Simulation summary

| Compound | Case | Method | Remark | Standard Gibbs free energy change at 25 °C [kJ mol⁻¹] |
|---|---|---|---|---|
| aqueous conversion of [VO(C6H5O2)(OH)(H2O)2]⁺ (distorted octahedral, singlet, ligand bound by 1 phenolic O and 1 phenolic OH, protonated at coordinated phenolic O) to [VO2(C6H6O2)(H2O)3]⁺ (octahedral, singlet, ligand bound by 1 phenolic OH, protonated at coordinated phenolic O and phenolic O) | balanced by liquid water; ligand, in any protonation state: catecholate | r²SCAN-D4/SMD//B3LYP-D4 with no outer waters | not checked against measurements | 53.0 |
| aqueous conversion of [HfF(OH)(H2O)5]²⁺ (distorted pentagonal bipyramidal, singlet) to [HfF(OH)(H2O)6]²⁺ (dodecahedral, singlet) | balanced with H2O(l) | PBE0-D3(BJ)/SMD//B3LYP-D4 with no outer waters | not checked against measurements | 11.5 |
| aqueous conversion of [Mn(C2H3O2)(H2O)4]⁺ (distorted octahedral, sextet, ligand bound by 2 carboxyl O) to [Mn(C2H3O2)(H2O)5]⁺ (octahedral, sextet, ligand bound by 1 carboxyl O) | balanced by liquid water; ligand, in any protonation state: acetate | LC-ωPBE-D3(BJ)/SMD//B3LYP-D4 with no outer waters | not checked against measurements | 6.9 |
| the aqueous conversion of [Zn(C2H3O3)(H2O)4]⁺ (octahedral, singlet, ligand bound by 1 alcohol OH and 1 carboxyl O, protonated at coordinated alcohol O) to [Zn(C2H3O3)(H2O)5]⁺ (octahedral, singlet, ligand bound by 1 carboxyl O, protonated at alcohol O) | balanced by liquid water; ligand, in any protonation state: glycolate | ωB97M-V/SMD//B3LYP-D4 with no outer waters | not checked against measurements | 4.4 |
| aqueous conversion of [Hg(NH3)3(H2O)2]²⁺ (trigonal bipyramidal, singlet) to [Hg(NH3)3(H2O)]²⁺ (tetrahedral, singlet) | balanced with H2O(l) | LC-ωPBE-D3(BJ)/SMD//B3LYP-D4 with no outer waters | not checked against measurements | -8.0 |
| aqueous conversion of [MoO2(PO4)(OH)(H2O)]²⁻ (distorted octahedral, singlet, ligand bound by 2 phosphoryl O) to [MoO3(HPO4)]²⁻ (tetrahedral, singlet, ligand bound by 1 phosphoryl O, protonated at phosphoryl O) | balanced by liquid water; ligand, in any protonation state: phosphate | PBE0-D3(BJ)/SMD//B3LYP-D4 with no outer waters | not checked against measurements | -21.0 |
| the aqueous conversion of [In(C2H4NO2)2(H2O)2]⁺ (octahedral, singlet, ligand bound by 2 amine N and 2 carboxyl O) to [In(C2H4NO2)(C2H5NO2)(OH)(H2O)2]⁺ (octahedral, singlet, ligand bound by 1 amine N and 2 carboxyl O, protonated at amine N) | balanced by liquid water; ligand, in any protonation state: glycinate | r²SCAN-D4/SMD//B3LYP-D4 with no outer waters | not checked against measurements | 11.4 |
| aqueous conversion of [Mo(OH)4(H2O)2] (distorted octahedral, triplet) to [Mo(OH)4(H2O)] (trigonal bipyramidal, triplet) | balanced with H2O(l) | r²SCAN-D4/SMD//B3LYP-D4 with no outer waters | not checked against measurements | -6.5 |
| aqueous conversion of [Zn(SO3)(H2O)5] (octahedral, singlet, ligand bound by 1 O) to [Zn(SO3)(H2O)4] (octahedral, singlet, ligand bound by 2 O) | balanced by liquid water; ligand, in any protonation state: sulfite | ωB97M-V/SMD//B3LYP-D4 with no outer waters | not checked against measurements | -2.0 |
| the aqueous conversion of [Ce(H2O)8]³⁺ (square antiprismatic, doublet) to [Ce(H2O)9]³⁺ (tricapped trigonal prismatic, doublet) | balanced by liquid water | ωB97M-V/SMD//B3LYP-D4 with no outer waters | not checked against measurements | -2.5 |
| aqueous conversion of [Ge(C3H2O4)2(H2O)2] (octahedral, singlet, ligand bound by 4 carboxyl O) to [Ge(C3H3O4)2(OH)2(H2O)] (trigonal bipyramidal, singlet, ligand bound by 2 carboxyl O, protonated at carboxyl O ×2) | balanced by liquid water; ligand, in any protonation state: malonate | PBE0-D3(BJ)/SMD//B3LYP-D4 with no outer waters | not checked against measurements | 17.5 |
| aqueous conversion of [InF(H2O)5]²⁺ (octahedral, singlet) to [InF(H2O)6]²⁺ (pentagonal bipyramidal, singlet) | balanced with H2O(l) | r²SCAN-D4/SMD//B3LYP-D4 with no outer waters | not checked against measurements | 16.4 |
| the aqueous conversion of [Ta(HPO4)(OH)3(H2O)2] (distorted octahedral, singlet, ligand bound by 1 phosphoryl O, protonated at phosphoryl O) to [Ta(H2PO4)(OH)4(H2O)] (octahedral, singlet, ligand bound by 1 phosphoryl O, protonated at phosphoryl O ×2) | balanced by liquid water; ligand, in any protonation state: phosphate | r²SCAN-D4/SMD//B3LYP-D4 with no outer waters | not checked against measurements | -3.5 |
| aqueous conversion of [In(NH3)2(OH)(H2O)3]²⁺ (distorted octahedral, singlet) to [In(NH3)2(OH)(H2O)4]²⁺ (pentagonal bipyramidal, singlet) | balanced with H2O(l) | LC-ωPBE-D3(BJ)/SMD//B3LYP-D4 with no outer waters | not checked against measurements | 28.5 |
| the aqueous conversion of [Co(C2O4)(H2O)4]⁺ (octahedral, singlet, ligand bound by 2 carboxyl O) to [Co(C2HO4)(OH)(H2O)3]⁺ (octahedral, quintet, ligand bound by 2 carboxyl O, protonated at carboxyl O) | balanced by liquid water; ligand, in any protonation state: oxalate | ωB97M-V/SMD//B3LYP-D4 with no outer waters | not checked against measurements | 51.3 |
| aqueous conversion of [Hf(O2)(OH)3(H2O)2]⁻ (distorted pentagonal bipyramidal, singlet, ligand bound by 2 O) to [Hf(O2)(OH)3(H2O)]⁻ (trigonal prismatic, singlet, ligand bound by 2 O) | balanced by liquid water; ligand, in any protonation state: peroxide | ωB97M-V/SMD//B3LYP-D4 with no outer waters | not checked against measurements | 5.9 |
| the aqueous conversion of [Mg(NO3)(H2O)5]⁺ (octahedral, singlet, ligand bound by 1 O) to [Mg(NO3)(H2O)4]⁺ (octahedral, singlet, ligand bound by 2 O) | balanced by liquid water; ligand, in any protonation state: nitrate | ωB97M-V/SMD//B3LYP-D4 with no outer waters | not checked against measurements | 2.6 |
| the aqueous conversion of [Ca(H2O)9]²⁺ (tricapped trigonal prismatic, singlet) to [Ca(H2O)8]²⁺ (square antiprismatic, singlet) | balanced by liquid water | r²SCAN-D4/SMD//B3LYP-D4 with no outer waters | not checked against measurements | -16.7 |
| aqueous conversion of [Ti(HCO3)(OH)3(H2O)2] (distorted octahedral, singlet, ligand bound by 1 O, protonated at O) to [Ti(CO3)(OH)2(H2O)2] (octahedral, singlet, ligand bound by 2 O) | balanced by liquid water; ligand, in any protonation state: carbonate | r²SCAN-D4/SMD//B3LYP-D4 with no outer waters | not checked against measurements | -3.3 |
| the aqueous conversion of [Cu(C5H7O2)(H2O)] (distorted T-shaped, singlet, ligand bound by 2 carbonyl O) to [Cu(C5H7O2)(H2O)2] (tetrahedral, singlet, ligand bound by 2 carbonyl O) | balanced by liquid water; ligand, in any protonation state: acetylacetonate | PBE0-D3(BJ)/SMD//B3LYP-D4 with no outer waters | not checked against measurements | 13.9 |
| aqueous conversion of [Zn(C6H4O2)2(H2O)]²⁻ (trigonal bipyramidal, singlet, ligand bound by 4 phenolic O) to [Zn(C6H4O2)2]²⁻ (tetrahedral, singlet, ligand bound by 4 phenolic O) | balanced by liquid water; ligand, in any protonation state: catecholate | ωB97M-V/SMD//B3LYP-D4 with 12 explicit outer waters and a learned potential's vibrations | not checked against measurements; unsure by about 10 kJ/mol | 4.0 |
| the aqueous conversion of [Sn(NH3)(H2O)5]²⁺ (distorted pentagonal pyramidal, singlet) to [Sn(NH3)(H2O)3]²⁺ (seesaw, singlet) | balanced by liquid water | r²SCAN-D4/SMD//B3LYP-D4 with no outer waters | not checked against measurements | -3.1 |
| the aqueous conversion of [Zn(C5H7O2)(OH)(H2O)3] (octahedral, singlet, ligand bound by 2 carbonyl O) to [Zn(C5H7O2)(OH)(H2O)] (tetrahedral, singlet, ligand bound by 2 carbonyl O) | balanced by liquid water; ligand, in any protonation state: acetylacetonate | r²SCAN-D4/SMD//B3LYP-D4 with no outer waters | not checked against measurements | -9.6 |
| aqueous conversion of [Pb(NH2OH)(H2O)5]²⁺ (distorted pentagonal pyramidal, singlet, ligand bound by 1 O on N, protonated at amine N) to [Pb(NH2OH)(H2O)3]²⁺ (seesaw, singlet, ligand bound by 1 O on N, protonated at amine N) | balanced by liquid water; ligand, in any protonation state: hydroxylamine | PBE0-D3(BJ)/SMD//B3LYP-D4 with no outer waters | not checked against measurements | -13.6 |